Simulation summary

Q: What does r2SCAN meta-GGA give for the (11-20) PdNiIn₃ surface [P3m1] (4.4-Å-thick slab)?
A: The E_vac − EF is 4.40 eV.